Calculations on S diffusion along the (11-24)[1-100] symmetric tilt grain boundary in hcp Ru with RPBE (remark: the same calculation in r2SCAN missed its lab check; may depend on the cell's width) yield an E_m(S_Ru–V_Ru) along [22-4-3] of 1.46 eV.